Calculated properties

| Crystal | Symmetry | Theory | Density of states effective mass for electrons [m_e] | N<sub>C</sub> (300 K) [cm^-3] | Energy of the next same-spin conduction band above the lowest conduction band [eV] | Energy of the opposite-spin conduction band minimum above the CBM [eV] | Hole DOS effective mass [m_e] | VB effective density of states at 300 K [cm^-3] |
|---|---|---|---|---|---|---|---|---|
| CeAgNa<sub>2</sub>Br<sub>6</sub> | C2 | r2SCAN+U | 28 | 3.7e+21 | 0.01 | 0.86 | 25 | 3.1e+21 |